| crystal | space group | case | functional | remark | result |
|---|---|---|---|---|---|
| diffusion of the pair of substitutional Si and a vacancy on Cu sites along the (101)[010] symmetric tilt grain boundary in θ-CuAl2 | - | - | GGA-PBEsol | not checked against measurements; a lower structure of the clean boundary exists | segregation energy referenced to the identical defect in bulk CuAl₂ (negative values favor segregation) -0.03 eV |
| SiH(CH3)3 adsorbed on Mo(110) precovered with 5.3 I per nm² | - | 1.12 nm² cell | rev-vdW-DF2 | - | carbon–silicon bond length in the adsorbate 1.88 angstrom; silicon–hydrogen bond length in the adsorbate 1.50 angstrom |
| c-SrTiO₃:Nb (Pm-3m) with Nb_Ti on 12.5% of Ti sites, 2.1×10²¹ cm⁻³ | - | regularly spaced neutral dopants, constrained to the pristine r2SCAN cell, no SO coupling | TASK on r2SCAN geometries | not checked against measurements; forms that distort the whole host were lower | Fermi level relative to the conduction band minimum in the rigid-band model of the undoped host with the same number of electrons 0.203 eV; electronic density of states at E_F from the undoped band structure, rigidly filled with the same number of conduction electrons 1.7e+22 per eV per cm³ |
| aqueous-phase B–N bond cleavage of B(NH₂)₂–NHB(NH₂)₂ by molecular H₃PO₄ (cluster model of boron nitride) | - | with 3 extra explicit water molecules and 1 M etchant, via an associative route | PBE0-D3(BJ)/SMD//B3LYP-D4 | this method missed its lab check | ΔG(separated reactants → reactant complex) at 25 °C -9.7 kJ mol⁻¹; relative Gibbs energy of TS1 (B-O bond forming and H transfer, 25 °C, separated reactants taken as zero) 18.1 kJ mol⁻¹; Gibbs free energy of the first intermediate (adduct) relative to the separated reactants at 25 °C -60.5 kJ mol⁻¹; Gibbs free energy of the second transition state (H transfer) relative to the separated reactants at 25 °C -49.5 kJ mol⁻¹; relative Gibbs energy of the adduct INT2 (25 °C, separated reactants as zero) -49.5 kJ mol⁻¹; ΔG‡ for H transfer via TS3 measured from the separated reactants at 25 °C -46.3 kJ mol⁻¹ |
| β-Si3N4(0001) with 6.0 OH and 6.0 NH per nm², after adsorbing 2.7 HF per nm² | - | 1.50 nm² cell | r2SCAN+rVV10 | a rebuilt layer, which a real surface needn't reach; the starting surface has a lower form | mean Bader charge per added fluorine atom bonded to 1 Si -0.89 e; mean F-Si bond length for added F bonded to 1 Si 1.601 angstrom |
| amorphous GaZnO_x (Ga/Zn = 1/2) | - | O atom (bonded to 2 Ga and 1 Zn; 3.16 Å from the defect) at an O vacancy holding one H (charge +1; as H on metal; the missing O was bonded to 1 Ga and 3 Zn; nearest metals Ga at 1.8 Å, Zn at 2.0 Å, Zn at 2.3 Å, Zn at 3.1 Å and Ga at 3.4 Å) | r²SCAN | not checked against measurements; a learned potential made the glass; includes a lasting rearrangement of the glass; without the cell's charged background, about 0.2 eV higher per unit of positive charge; with the core hole its sign may differ | initial-state O 1s core-level binding energy shift relative to the O average in the defect-free film 0.23 eV; initial-state O 1s core-level binding energy shift relative to the same atom in the defect-free structure 0.25 eV |
| breakdown of Hf(HCl)NCl₃ already adsorbed on Hf/N-terminated HfN(100) into HfNCl₃* and HCl* | - | - | rev-vdW-DF2 | this method missed its lab check; freeing the products takes more than this barrier; only an estimate, as no saddle converged; a reactant or product has no intact minimum | E_TS − E_IS, with the adsorbed reactant as initial state 0.30 eV |
| wurtzite Al₀.₆₇Sc₀.₃₃N(0001) capacitor with short-circuited Mo(110) electrodes | - | 8 cation planes thick, ordered alloy with zigzag chains of the rarer cation, bcc Mo strained to fit the film, abrupt single-domain model, with Sc in place of all the outermost cations at its top interface, polarized toward the top interface | TASK on r2SCAN+rVV10 geometries | the same calculation in HSE06 missed its lab check | Schottky barrier for electrons Φ_Bn (P away from the contact) 1.34 eV; Φ_n (P pointing toward the interface) 2.69 eV; hole barrier Φ_h at the interface with negative bound polarization charge 2.69 eV; depth of the valence-band maximum below the electrode Fermi level (P toward the interface) 1.34 eV |
| cubic BN (F-43m) with Si on 1.56% of the B sites (1.3×10²¹ cm⁻³) | - | periodic array of neutral dopants, at the undoped r2SCAN lattice | r²SCAN | the same calculation in HSE06 missed its lab check | [m_opt(SOC) − m_opt(no SOC)]/m_opt(no SOC) for the rigid-band pristine host with the same number of electrons 0.0 % |
| clean m-ZrO₂(001) | - | etch step CH3Cl(g) → CH3 (on 1 O) + Cl (on 2 Zr) (CH3Cl breaking its C-Cl bond), 1.07 nm² surface cell | HSE06-D3(BJ)//r2SCAN+rVV10 | not checked against measurements; the surface is metastable, as it has a lower form | adsorption energy before reaction (negative if bound) -0.87 eV; reaction energy with the separated reactants as the zero of energy -2.11 eV |
| ferroelectric o-phase (Pca21) Hf₀.₅Zr₀.₅O₂ (001) layer between two grounded Ti-terminated TiN (111) contacts | - | 8 cation planes thick, ordered alloy, rock-salt TiN strained to fit the film, single domain, polarization counted from cubic fluorite, with Ga in place of all the outermost cations and 1/2 O removed for each outermost cation at its top interface, polarized away from the top interface | r2SCAN+rVV10 | not checked against measurements; an interface reacted; the film became distorted at an interface | zero-field out-of-plane polarisation of the structure at the film centre, referenced to the cubic fluorite phase 36.0 μC/cm²; mid-film electric displacement 31.3 μC/cm²; perpendicular strain ε_⊥ at the centre of the film, measured from bulk with the same in-plane lattice 0.5 % |
| bare Rh(111) | - | ordered monolayer of the carboxylic acid C9H18O2 (R-COOH → RCOO* + ½ H2, R = octyl) | optB88-vdW on rev-vdW-DF2 geometries | this kind of calculation missed its lab check | coverage Γ of lowest E per molecule (tested at 4.02, 4.6 and 5.36) 4.02 molecules/nm² |
| the reaction AlH(N(CH3)2)* → AlH* + N(CH3)2* on Al/Ru-terminated RuAl(110) | - | - | optB88-vdW//rev-vdW-DF2 | this method puts whole depositions too far uphill | energy change of the surface reaction, each species adsorbed on its own 0.76 eV |
| Cu2O | Pn-3m | Zn on Cu's site next to a vacancy of O, charge +1, atom: O with 3 Cu at 1.86 to 1.87 Å and 1 Zn at 1.93 Å, 1.9 Å from the defect | PBEsol ΔSCF on r2SCAN geometries | such values missed their lab check; less sure, as charge may have moved towards the hole | O 1s core-level shift relative to the perfect crystal 0.37 eV |
| amorphous InZnO_x (In/Zn = 2/1) | - | 96 O atoms, no defects, quench #6 | r²SCAN | such values missed their lab check; a learned potential made the glass | overall mean magnitude of the ¹⁷O NMR quadrupolar coupling C_Q 2.95 MHz; mean absolute ¹⁷O quadrupolar coupling constant C_Q over the 20 sites coordinated by 3 metal atoms 4.49 MHz; mean absolute ¹⁷O quadrupolar coupling constant C_Q over the 75 sites coordinated by 4 metal atoms 2.55 MHz |
| B diffusion along the Σ5 (001) twist grain boundary in bcc W | - | - | RPBE | the same calculation in r2SCAN missed its lab check | energy of substitutional B relative to the lowest-energy B configuration there 1.79 eV; relative stability of the B interstitial (energy above the lowest-energy B state there) 0.00 eV |
| gas-phase dissociation LaH(tBu)2 → La(tBu)2 + H | - | - | r2SCAN-D4//ωB97X-D3(BJ) | not checked against measurements | energy required to break the bond at T = 0 K 2.78 eV |
| thermal ALD of Mo5Si3 on Si-terminated Mo5Si3(110) from Mo(N(CH3)2)4, then SiH3CH3 | - | doses: 10 Pa for 2 s then 100 Pa for 10 s, with 5 s purges | a mean-field microkinetic model on RPBE//rev-vdW-DF2 (worse than guessing on published processes) | this model missed its lab check; growth from the precursor alone may be false; the model has no sink for the precursor's carbon, so any that stays limits growth; saturation is unsure, as dense layers rebuild the surface; no growth of Mo5Si3, with solid C favoured; that may be false, as this functional puts deposition too far uphill | net Mo deposition per ALD cycle at 400 °C 0.00 atoms/nm²; net Si deposition per ALD cycle at 400 °C 0.00 atoms/nm² |
| amorphous GaZnO_x (Ga/Zn = 1/1) | - | Ga atom (bonded to 4 O; 3.85 Å from the defect) at interstitial H (charge +1; as a hydroxyl; nearest metals Zn at 2.5 Å, Ga at 2.5 Å, Ga at 2.5 Å, Ga at 2.6 Å and Zn at 2.8 Å) | r²SCAN | not checked against measurements; a learned potential made the glass; includes a lasting rearrangement of the glass; without the cell's charged background, about 0.2 eV higher per unit of positive charge; with the core hole its sign may differ | initial-state Ga 1s core-level binding energy shift relative to the Ga average in the defect-free film -0.02 eV; initial-state Ga 1s core-level binding energy shift relative to the same atom in the defect-free structure -0.01 eV |
| O at an interstitial site in amorphous In-Ga-Zn oxide (In:Ga:Zn = 1:1:2 at. ratio) | - | at a site where it rests at charge 0 as a peroxide ion, with O bonded to In at 2.17 Å, Zn at 2.25 Å, In at 2.31 Å, and O bonded to Zn at 1.95 Å, In at 2.12 Å | HSE | a learned potential made the glass; not checked against measurements, and a related check on crystals missed; a single hole may be bound too weakly; one site in one model | correlation energy U -0.57 eV |
| MgO | - | B_Mg–Sc_Mg center, charge -1, Cs symmetry, local vibrational mode: the only one, mainly a stretch of O-B | RPBE at r2SCAN's lattice | its lab check passed, but had no case like this | harmonic frequency 1040 cm-1 |
| Ge in place of one Si atom 5.4 Å below the Sc-terminated ScSi(010) surface | - | axes c < a < b | BEEF-vdW on rescaled rev-vdW-DF2 geometries | the same calculation in rev-vdW-DF2 missed its lab check on pure metals; run without spin, though it may be magnetic | substitutional energy of Ge at the Si site (μ_Ge and μ_Si from the pure solids) 0.12 eV |
| the reaction Ta(CH3)3Cl2* → Ta(CH3)3Cl* + Cl* on Si-terminated TaSi2(10-12) precovered with 11.8 Si per nm² | - | 1.53 nm² cell | harmonic transition-state theory on RPBE//rev-vdW-DF2 | no saddle, as the path falls straight to the products; may be too fast, as any rise to the separated fragments isn't counted | log10 of the probability of reaction per surface impingement from the gas at 300 °C -9.8 |
| (Er, Ta) co-doped rutile TiO₂ with 1 Er and 1 Ta on Ti sites in 16 formula units | - | lowest in energy of the arrangements tried, relaxed to σ_ij = 0, Cm space group, indexed on the ideal rutile cell with a ≤ b | DFT-LDA | not checked against measurements; the rutile cell can't hold a distortion that may lower it; functionals disagree on how polar it is; the cell is polar, so this may be a frozen ferroelectric's response; undoped rutile TiO2 comes out much too soft; includes local shifts around the defects | polarization estimated from nominal ionic charges 2.5 μC/cm² |